Calculated properties

r2SCAN gives Cd3Mg3S4Se2 (P3m1) a density of 3.822 g/cm³, a mean distance to the nearest neighbour of 2.512 Å, a lattice constant a of 4.159 Å, a lattice constant c of 20.20 Å and a mean distance from the Mg site to its 4 nearest neighbours of 2.524 Å.

HSE06 gives Cd1 O8 Zn3 (R-3) a density of 5.829 g/cm³, a mean distance to the nearest neighbour of 1.687 Å, a lattice constant a of 7.049 Å, a lattice constant c of 8.669 Å, a mean distance from Zn to its 6 nearest neighbours of 2.127 Å and a mean distance from Cd to its 6 nearest neighbours of 2.267 Å.